DFT results

Hf2CuCo3 (P63/mmc)
functional: PET-OMat-S (machine-learned potential)
bulk modulus: 160 GPa

Ru2As3N (Pm)
functional: PET-MAD-S 1.6 (machine-learned potential)
bulk modulus: 174 GPa

InSH (P-6m2), same cell size and shape as ScSH
functional: DFT (PBEsol)
bulk modulus: 186 GPa

AgAl2Se4 (P-42m)
functional: hybrid DFT (HSE06)
bulk modulus: 36 GPa

HfRh3B (Pm-3m)
functional: DFT (PBEsol)
bulk modulus: 248 GPa

C46H44N6S2 (P-1)
functional: r2SCAN+D3(BJ)
bulk modulus: 12 GPa

Ge3Si8C (P3m1)
functional: MACE-MPA-0 (machine-learned potential)
bulk modulus: 82 GPa

hexagonal close-packed platinum
functional: GFN1-xTB (tight binding)
remark: doubtful: it relaxed to a cell whose proportions differ from the given one's by over 8%
bulk modulus: 152 GPa
experiment: Pt (Fm-3m): bulk modulus 276.4 GPa (300 K)

Nb7Cr (I4/mmm)
functional: DFT (PBEsol)
bulk modulus: 188 GPa

ScInPbCl6 (P312)
functional: SevenNet-l3i5 (machine-learned potential)
bulk modulus: 14 GPa

ordered NaAl0.25Ga0.75O2 (P1)
functional: MACE-MPA-0 (machine-learned potential)
bulk modulus: 75 GPa

Ta2Ir3Co3 (Pm)
functional: PET-OMat-S (machine-learned potential)
bulk modulus: 270 GPa

Lu3CP (Cmcm), same cell size and shape as Sc3CP
functional: PET-OMAD-S (machine-learned potential)
bulk modulus: 134 GPa

Fe3Ni5 (R-3m)
functional: PET-OMat-S (machine-learned potential)
bulk modulus: 166 GPa

Sr3In2O5Se (P4/mmm)
functional: DFT (r2SCAN)
bulk modulus: 87 GPa

ordered PbS0.25Se0.75 (R-3m)
functional: PET-MAD-S 1.6 (machine-learned potential)
bulk modulus: 49 GPa

RuCo4Ni3 (Pmm2)
functional: DFT (PBEsol)
bulk modulus: 245 GPa

Zr2NiAu (Pmc21)
functional: MACE-MPA-0 (machine-learned potential)
bulk modulus: 118 GPa

L12 TiIr3 (Pm-3m), under an applied pressure of 2 GPa
functional: BEEF-vdW
bulk modulus: 293 GPa

AgCuHgSnTe4 (I-4)
functional: SevenNet-0 (machine-learned potential)
bulk modulus: 40 GPa

GaAlBAs3 (Cm)
functional: DFT (r2SCAN)
bulk modulus: 88 GPa

SrAg4Zn (P-6m2)
functional: HISS
bulk modulus: 59 GPa

CoCu3Al (I4mm)
functional: EAM (force field)
remark: doubtful: the cell is unstable against strain in DFT
bulk modulus: 110 GPa

LaYBi2 (P4/mmm)
functional: DFT (PBEsol)
bulk modulus: 55 GPa

PdP2 (Pa-3)
functional: DFT (r2SCAN)
bulk modulus: 154 GPa

Hf3GeN2 (P63/mmc)
functional: MACE-MPA-0 (machine-learned potential)
bulk modulus: 194 GPa

potassium gallium disulfide (KGaS2) (I-42d)
functional: DFT (PBEsol)
bulk modulus: 32 GPa

PbCdSn2Se4 (P2/m)
functional: DFT (PBEsol)
bulk modulus: 58 GPa

Ti4CoRh (P4/mmm)
functional: DFT (PBEsol)
bulk modulus: 170 GPa

NaLi2LuP2 (P-3m1)
functional: DFT (PBEsol)
bulk modulus: 42 GPa

Mg2PtO4 (Cmmm)
functional: MACE-MPA-0 (machine-learned potential)
bulk modulus: 109 GPa

VAg3 (Pm-3m)
functional: DFT (r2SCAN)
bulk modulus: 99 GPa